Calculated properties

Calculations on the reaction MoOF4 → MoOF3* + F* at a full inhibitor layer of aniline (bound by aniline + OH* → C6H6N* + H2O; 4.5 per nm²) on a-Al2O3 with a surface OH coverage of 7.2 per nm² (1.11 nm² cell, gas at 10 Pa) with transition-state theory on r2SCAN+rVV10 (remark: not checked against measurements; from a constrained structure, not a true saddle; in the adsorbed product the ligand only bridges to the surface; one patch of a glass that a learned potential made; the product can fall back, so it assumes a further step that takes 1 s; the slab has a lower form; the top may be a constrained point on the way into the layer; with estimated vibrations) yield a base-10 logarithm of the per-site net rate in s⁻¹ at 250 °C, assuming no competing reactions of -11.3, a base-10 logarithm of the per-site net rate in s⁻¹ at 400 °C, assuming no competing reactions of -12.0 and a base-10 logarithm of the per-site net rate in s⁻¹ at 550 °C, assuming no competing reactions of -12.3.
Calculations on an O atom (bonded to 2 In, 1 Ga and 1 Zn; 3.69 Å from the defect) at an O vacancy holding one H (charge +1; as H on metal; the missing O was bonded to 1 In and 2 Ga; nearest metals Ga at 1.9 Å, Ga at 2.1 Å, In at 2.3 Å, Zn at 2.8 Å and Zn at 3.1 Å) in amorphous InGaZnO4 with LAK on r2SCAN geometries (remark: such values missed their lab check; a learned potential made the glass; includes a lasting rearrangement of the glass) yield a ¹⁷O quadrupolar coupling constant C_Q of 4.53 MHz.
With PBE0-D3(BJ)/SMD//B3LYP-D4, we obtain for the aqueous cleavage of the Si-O bond of Si(OH)2-O in the ring Si(OH)2O(Si(OH)2O)2 (a cluster model of strained SiO2) by OH⁻ (3 further explicit waters, etchant at 1 mol/L, associative path) (remark: this method missed its lab check) a Gibbs energy change ΔG for forming the prereaction complex from the separated reactants at 25 °C of -42.1 kJ mol⁻¹, a free energy of activation from the separated reactants to the first transition state at 25 °C (Si–O bond formation with 2 hydrogen transfers) of 16.7 kJ mol⁻¹, a Gibbs free energy change for forming the intermediate adduct from the separated reactants at 25 °C of -13.1 kJ mol⁻¹, a Gibbs energy at 25 °C of the second transition state, where the silicon–oxygen bond breaks, referenced to infinitely separated reactants of 14.1 kJ mol⁻¹ and a free energy of the product complex with respect to the isolated reactants at 25 °C of -32.4 kJ mol⁻¹.
With PBEsol + Boltzmann transport with a constant relaxation time, we obtain for hexagonal AuCd3 [P63cm] (r2SCAN structure) (remark: the same calculation in r2SCAN missed its lab check on Hall coefficients for a constant mean free path) a normal Hall coefficient at 295 K (low field along a, negative for n-type conduction) of 2.01 ×10⁻¹⁰ m³/C, a normal Hall coefficient at 295 K in a weak magnetic field parallel to c (negative for n-type conduction) of -0.183 ×10⁻¹⁰ m³/C and an ordinary RH at 295 K (low-field limit, directional average, negative if electron-like) of 1.28 ×10⁻¹⁰ m³/C.
With r2SCAN+rVV10, we obtain for Sr-doped antipolar orthorhombic Pbca ZrO2 with 3.12% Sr on the cation sites and 1.56% charge-compensating O vacancies on the O sites (clamped to the polar phase's (111) plane at +1% biaxial strain, in its own lowest orientation, one quasi-random Zr31SrO63 cell) (remark: not checked against measurements) a smallest pseudocubic lattice constant of 5.076 Å, a bpc (apc ≤ bpc ≤ cpc) of 5.129 Å and a longest pseudocubic lattice constant of 5.299 Å.
Calculations on a C atom (in C4H10Al; bonded to 2 H, C and Al; C-C 1.53 Å, C-Al 2.03 Å) of reacted AlEt3 (split into C4H10Al (on Co) and C2H5 (on Co)) on bare Co(0001) surface (coverage 1.19 per nm²) with RPBE ΔSCF on r2SCAN+rVV10 geometries (remark: not checked against measurements; other products may be lower) yield a core-level C 1s binding-energy shift (relative to C bonded to 2 H, C and Al in gaseous AlEt3, after adding the adsorbate-free surface's work function) of -1.27 eV.
With B3LYP-D4/C-PCM with no outer waters, we obtain for the neutral complex [MoCl4(H2O)2] in water (distorted octahedral, triplet) a highest vibrational wavenumber in the harmonic approximation of 3795 cm-1.
With harmonic transition-state theory on RPBE//rev-vdW-DF2, we obtain for the dissociation of adsorbed CH3C(CH2)NH2 into adsorbed CH2C(CH2)NH2 and H on Cu(111) a 200 °C forward rate constant, log10(k/s⁻¹) of -2.0, a 300 °C forward rate constant, log10(k/s⁻¹) of 0.4, a 400 °C forward rate constant, log10(k/s⁻¹) of 2.2, a log10 of the reverse rate constant in s⁻¹ at 300 °C, per site at unit coverages of 7.6 and a log10 of the reactive sticking probability at 300 °C of -17.0.
With r2SCAN+rVV10 on rescaled rev-vdW-DF2 geometries, we obtain for Ge in place of one Si atom 3.1 Å below the Si-terminated C54-TiSi2(111) surface (axes a < b < c) (remark: the same calculation in rev-vdW-DF2 missed its lab check on pure metals; the clean surface is partly reconstructed) a formation energy of substitutional Ge on the Si site (referenced to the elemental solids) of 0.28 eV and a ΔE_seg (this site minus the equivalent site at 4.4 Å depth) of 0.00 eV.
Calculations on the reaction O-H* + O-SiH(NMe2)2* → (O)2SiH(NMe2)* + HNMe2 (later ligand exchange; following O-H* + SiH(NMe2)3 → O-SiH(NMe2)2* + HNMe2; the grafted Si is bonded to one O of the surface) on OH-terminated amorphous SiO2 (4.1 OH/nm²) (1.45 nm² cell) with ωB97M-V//r2SCAN+rVV10 with a CCSD(T) cluster correction (remark: not checked against measurements; one patch of a glass that a learned potential made) yield a ΔE to the non-interacting products (reaction energy) of 0.24 eV, a reaction energy with products still adsorbed of -0.17 eV and a product desorption energy of 0.41 eV.
With HSE06-D3(BJ)//r2SCAN+rVV10, we obtain for the reaction C2H5* → H* + C2H4(g) (β-hydride elimination; the group's β H atom goes to a surface Ga atom that is two bonds from its site) at the two atoms of one dimer (Ga-C2H5 and bare As) on otherwise clean GaAs(001)-c(4×4)α (the dimer is the middle one of its block, 1.28 nm² cell) (remark: not checked against measurements; a lower path may exist) a reverse barrier height with respect to the products in their adsorbed state of 0.59 eV.
With harmonic transition-state theory on RPBE//rev-vdW-DF2, we obtain for the reaction CH3NC(CH3)O* + O* → CH3C(O)NCH2* + OH* on Ru(0001) a log₁₀(k1/s⁻¹), forward step, per site with θ = 1 for each adsorbed reactant, T = 200 °C of -2.3, a log₁₀(k1/s⁻¹), forward step, per site with θ = 1 for each adsorbed reactant, T = 300 °C of 0.3, a log₁₀(k1/s⁻¹), forward step, per site with θ = 1 for each adsorbed reactant, T = 400 °C of 2.2 and a log10 of the reverse rate constant in s⁻¹ at 300 °C, per site at unit coverages of 4.2.
Calculations on the aqueous conversion of [In(CHN4)(H2O)5]²⁺ (octahedral, singlet, ligand bound by 1 ring N) to [In(CHN4)(H2O)6]²⁺ (pentagonal bipyramidal, singlet, ligand bound by 1 ring N) (balanced by liquid water; ligand, in any protonation state: tetrazolate) with ωB97M-V/SMD//B3LYP-D4 with no outer waters (remark: not checked against measurements) yield a standard Gibbs energy difference (products − reactants) at 25 °C of 10.2 kJ mol⁻¹.
With r2SCAN+rVV10, we obtain for the band of the wag of NH2 bonded to Si (one mode per cell) at the reacting site after the step NH3(g) → NH2* + H* (at the two atoms of one dimer (bare Si and bare Si)) on clean, 2×1-reconstructed (001) face of silicon (2.4 nm² cell) (remark: not checked against measurements; this method's intensities are noisy on Si and Ge, and weak ones by twofold or more; the product may have lower forms) a per-cell infrared absorption intensity for light polarized normal to the surface of 0.1 km/mol.
Calculations on Ge on N's site in wurtzite AlN [P63mc] (charge +2, spin 3/2, about C3v symmetry) with r2SCAN on HSE06 geometries yield a summed spin population Σρ(Al) of 0.63 electrons, a summed spin population Σρ(Ge) of 1.38 electrons and a summed spin population Σρ(N) of 0.99 electrons.
Calculations on Ni2Si [Pnma] (0.2 at.% excess Si) with r2SCAN + dilute-defect thermodynamics (remark: this method missed its lab check on diffusion in compounds; a lower path may exist) yield an effective diffusion activation energy along [100] at 300 °C, Si vacancy mechanism, sum of formation and migration energies of 4.88 eV, a Q_eff ∥ a (300 °C, Ni antisite-vacancy pair, formation + migration) of 8.41 eV and an effective diffusion activation energy parallel to a at 300 °C, divacancy mechanism, including formation and migration terms of 3.68 eV.
Calculations on a two-atom system of uncharged B and Pd in free space (lowest electronic state found, relative to the separate atoms) with scalar-relativistic LDA (remark: not checked against measurements) yield a V(r = 0.125 Å) of 10501.0 eV, a V(r = 0.15 Å) of 7612.5 eV, a V(r = 0.2 Å) of 4496.0 eV, a V(r = 0.25 Å) of 2865.6 eV, a V(r = 0.3 Å) of 1884.9 eV and a V(r = 0.35 Å) of 1279.6 eV.
With B2GP-PLYP-D3(BJ)//ωB97X-D3(BJ), we obtain for the gas-phase dissociative electron attachment e⁻ + Si(CH2SiMe3)F3 → SiF3⁻ + CH2SiMe3 (remark: not checked against measurements) a thermochemical onset at 0 K of 2.05 eV.
Calculations on an O atom (bonded to 2 Si at 1.59 to 1.67 Å with an angle of 139°; 3.5 Å from the defect's centre; 0.8 Å into the amorphous SiO2 from the Si/SiO2 interface at the channel's lower face) at a Si dangling bond (backed by three Si) (charge -1; 0.4 Å into the Si from the Si/SiO2 interface at the channel's lower face) in a stack of HfO2/SiO2 gate stack on Si(001) with HSE (remark: one small model of the interface) yield a net charge on O from ground-state IAO population analysis of -0.91 e.
With a collision-limit estimate on PBE0-D3(BJ), we obtain for the gas-phase reaction SeCl(SMe) → SeCl + SMe (remark: not checked against measurements) an upper bound on log10(k∞/s⁻¹) at 200 °C of -9.4, an upper bound on log10(k∞/s⁻¹) at 300 °C of -4.8 and an upper bound on log10(k∞/s⁻¹) at 400 °C of -1.5.
Calculations on a defect pair of a carbon vacancy and an aluminum-on-silicon substitution in 4H-SiC (4H polytype, charge 0, spin 1/2, on the hexagonal site of C and the quasi-cubic site of Si, about Cs symmetry, nucleus: Si with 3 C at 1.87 to 1.88 Å, with the most spin) with PBEsol on HSE06 geometries (remark: the isotropic part lacks core polarization) yield an isotropic part of the ²⁹Si hyperfine tensor of -281 MHz and an anisotropic HF interaction constant b for ²⁹Si (defined by A∥ = a + 2b) of -42.6 MHz.
With B2GP-PLYP-D3(BJ)//ωB97X-D3(BJ), we obtain for the gas-phase ion-pair formation e⁻ + SnMe2(CF3) → SnMe2⁺ + CF3⁻ + e⁻ (remark: not checked against measurements) a thermochemical onset at 0 K of 7.64 eV.
Calculations on Ge on P's site in zinc-blende InP [F-43m] (charge -1, no free-carrier scattering) with r2SCAN + T-matrix and Boltzmann transport (remark: this method missed its lab check on dopants that give free carriers; the defect's scattering is probably a little low) yield a defect density threshold for 10% suppression of κph at room temperature of 7.8e+18 per cm³ and a defect density threshold for 50% suppression of κph at room temperature of 1.6e+20 per cm³.
With transition-state theory on ωB97M-V//r2SCAN+rVV10 with a CCSD(T) cluster correction, we obtain for the reaction SiCl2(g) + Cl* → SiCl3* (insertion in a surface bond) at a surface Ge atom next to Si on Cl-terminated Si(001)-(2×1) (2.36 nm² cell) (remark: not checked against measurements) a log10 k_ads→TS (k in s⁻¹) at 800 °C of 9.9.
With RPBE + Boltzmann transport, we obtain for FeB-type TiSi [Pnma] (remark: the same calculation in r2SCAN missed its lab check) a ρa(373 K), phonon-limited of 30.2 μΩ-cm, a phonon-limited electrical resistivity along b at 373 K of 30.0 μΩ-cm, a ρc(373 K), phonon-limited of 29.2 μΩ-cm and an average electrical resistivity over crystal directions at 373 K, phonon scattering only of 29.8 μΩ-cm.
Calculations on an extra Zn atom in amorphous SiOₓ with x = 1.5 (charge +2, mean over cells' lowest sites) with r²SCAN (remark: the glass is a bond-switching model) yield a total magnetization of 0 μ_B.
With HSE06 on r2SCAN geometries, we obtain for an O atom (bonded to 1 In and 2 Zn; 3.09 Å from the defect) at an O vacancy holding two H (charge +2; as one H on metal and a hydroxyl; the missing O was bonded to 2 In and 1 Ga; nearest metals In at 2.1 Å, In at 2.4 Å, Ga at 2.4 Å, Ga at 3.2 Å and Zn at 3.5 Å) in amorphous oxide with a metal composition of In:Ga:Zn = 3:1:2 (remark: such values missed their lab check; a learned potential made the glass) a ¹⁷O quadrupolar coupling constant C_Q of 3.17 MHz.
With r2SCAN+rVV10, we obtain for the etch step *MoOCl2 + *Cl → MoOCl3(g) (the Mo is an adatom, and takes Cl from the terrace) on Mo(110) with 5.4×10¹⁴ cm⁻² Cl adsorbed on the terrace (1.12 nm² cell) (remark: not checked against measurements; the open-shell product is less sure) a ΔEr for forming the separated products of 5.03 eV and an energy cost of releasing the gaseous product from its lowest adsorbed form found of 5.09 eV.
Calculations on a carbon-on-oxygen substitution in monoclinic HfO2 [P21/c] (charge -1, spin 1/2, on the O site with 4 Hf at a mean 2.20 Å, about C1 symmetry, nucleus: O with 4 Hf at 2.15 to 2.22 Å, 2.69 Å from the atom with the most spin) with DD-PBE0 on HSE06 geometries (remark: this charge is never the stable one) yield a Fermi contact hyperfine coupling a_iso of ¹⁷O of -9.61 MHz, a ¹⁷O dipolar hyperfine coupling T (A∥ = a_iso + 2T) of -4.86 MHz, a ¹⁷O quadrupole coupling constant of -0.73 MHz and a N↑ − N↓ in the atom's Voronoi cell of 0.030 electrons.
Calculations on one impact of a neutral 5 eV Ar atom on graphite(0001) slab (incident at 45° from the normal, on a line that passes 1.47 Å from C at the top and 0.92 Å from C at the top, slab at 0 K, depths below the host's highest atom, negative above it) with r2SCAN molecular dynamics (remark: the total energy wasn't well conserved; one trajectory, not a mean) yield a rise in potential energy 80.6 fs into the simulation of 1.59 eV, a rise in potential energy 98.8 fs into the simulation of 1.30 eV, a rise in potential energy 117 fs into the simulation of 1.23 eV, a rise in potential energy 135.2 fs into the simulation of 1.45 eV, a rise in potential energy 153.3 fs into the simulation of 0.89 eV and a rise in potential energy 194.9 fs into the simulation of 0.38 eV.
With ωB97X-D3(BJ), we obtain for the transition state of the gas-phase oxidative addition Ir(acac)(CO) + CH3CH2I → Ir(C2H5)(acac)I(CO) (singlet path; acac: acetylacetonate) an absolute value of the imaginary frequency of 364 cm-1 and a total Hirshfeld charge of the reactant 1 fragment of -0.18 e.
With RPBE on r2SCAN geometries, we obtain for molybdenum diffusion via vacancies in orthorhombic Mo2C [Pbcn] (self-diffusion, axes a < c < b, rich limits set by the pure elements or spontaneous vacancies, ignoring other compounds) (remark: the same calculation in r2SCAN missed its lab check; diffusion in real samples may be far faster) an activation energy of diffusion with equilibrium vacancies, Mo-rich of 4.94 eV and an activation energy of diffusion with equilibrium vacancies, C-rich of 4.67 eV.